DFT results

Compound & Space group & Theory & Enthalpy of formation [eV atom⁻¹] & measured \\
\hline
monoclinic KO$_5$Tl$_3$U & #11 & r2SCAN meta-GGA & -1.98 & - \\
vacancy-ordered double perovskite rubidium hexabromoplatinate(IV) & - & r²SCAN+rVV10 & -1.19 & - \\
tetragonal Ca$_4$CdO$_5$ & #87 & r2SCAN meta-GGA & -2.84 & - \\
tetragonal As$_2$MgO$_6$ & #136 & r2SCAN meta-GGA & -1.66 & - \\
cubic BLaPd$_3$ & #221 & r²SCAN+rVV10 & -0.55 & - \\
tetragonal CdF$_4$Rb$_2$ & #139 & rev-vdW-DF2 & -2.62 & - \\
Lu6Ge4O17 & P2/c & r2SCAN meta-GGA & -3.01 & - \\
orthorhombic As$_2$Ni$_2$Tb & #62 & r2SCAN meta-GGA & -0.88 & - \\
hexagonal AcCaNi$_4$ & #186 & r2SCAN meta-GGA & -0.08 & - \\
TaON & Pnma & r2SCAN meta-GGA & -1.92 & - \\
orthorhombic BaIrPtY$_2$ & #59 & r²SCAN+rVV10 & -0.80 & - \\
rhombohedral B$_2$KO$_6$Sb & #148 & r2SCAN meta-GGA & -2.21 & - \\
L12 lanthanum tristannide & #221 & GGA-PBE & -0.57 & formation enthalpy = -253.6 kJ/mol \\
orthorhombic Ba$_2$InSbSe$_5$ & #36 & r²SCAN+rVV10 & -1.40 & - \\
Mg3PCl3 & Pm-3m & r²SCAN+rVV10 & -1.68 & - \\
orthorhombic BrCuSe$_3$ & #53 & r²SCAN+rVV10 & -0.18 & - \\